HSE06 run on Cs2Hg2ZnTe4 (space group Ibam) finished: calculated smallest direct gap = 2.10 eV, calculated band gap with SOC = 1.66 eV
HSE06 run on Aurivillius-phase SrBi2Ta2O9 (space group Cmc21) finished: calculated smallest direct gap = 3.81 eV, calculated band gap with SOC = 3.78 eV, theoretical density = 8.60 g/cc, formation energy with respect to competing phases = -12 meV/atom [lab value: band gap = 3.94 eV (photoconductivity), density = 8.801 g/cm³ (from XRD lattice parameters)]
r2SCAN run on CsTiBO4 (space group F-43m) finished: calculated smallest direct gap = 4.56 eV
SCAN run on GeRu3O8 (space group Pmmm) finished: calculated smallest direct gap = 0.31 eV